Simulation summary

With DFT-r2SCAN, we obtain for Sc$_3$AlCrN$_5$ [Pm] a maximum local moment m$_{max}$ of 2.37 μ_B, a saturation magnetisation μ_0M_s of 0.00 T and a lowest energy among non-FM spin configurations, referenced to FM of -110 meV per magnetic atom.